## hexagonal Al5BN6 [P-62m]
r²SCAN+rVV10 results
remark: doubtful: the cell and its end members may not have kept one structure
ΔH_mix relative to BN (P-6m2) and AlN (P-6m2): 135.4 meV per atom

## hexagonal AlB5N6 [P-62m]
rev-vdW-DF2 results
remark: doubtful: the cell and its end members may not have kept one structure
ΔH_mix relative to BN (P-6m2) and AlN (P-6m2): 158.6 meV per atom

## Al2BN3 [Amm2]
PET-MAD-S 1.6 (machine-learned potential) results
remark: doubtful: it includes the strain energy of another functional's geometry
ΔH_mix relative to BN (P-6m2) and AlN (P-6m2): 108.9 meV per atom